First-principles data

An O atom (bonded to 2 In and 1 Ga at 1.86 to 2.20 Å) in amorphous InGaZnO₄ (defect-free, melt-quenched sample 8) was studied in r2SCAN with semicore states (remark: such values missed their lab check; a learned potential made the glass), where its quadrupole coupling C_Q of ¹⁷O equals 4.78 MHz.